Computed values

With r2SCAN+rVV10, we obtain for the antipolar Pbca phase of HfO₂ with Sc substituted on 12.5% of the cation sites and 3.12% of the O sites vacant for charge compensation (ε_xx = ε_yy = -2% referred to the polar phase's (001) plane, this phase's own lowest-energy orientation, one SQS realization, Hf₂₈Sc₄O₆₂) a mean Bader charge of Sc of 2.13 e, a mean Bader charge of Hf of 2.72 e and a mean Bader charge of O of -1.36 e.